We ran MACE-MPA-0 (machine-learned potential) on tetragonal LiVO2 (I4_1/amd, tetragonal) (+1.2% strain applied along the [110] axis) and found that its mean atomic volume is 10 Å^3/atom.